Calculated properties

Hf5In3 [Cmmm, orthorhombic]
functional: N12
DOS within ~0.4 eV of E_F: 0.834 states/eV per atom

CoPt3Ni4 [P4/mmm, tetragonal]
functional: WC
DOS within ~0.4 eV of E_F: 1.444 states/eV per atom
electron spin polarization in an energy window around E_F: -46.45 %
highest spin moment of any atom: 1.818 μ_B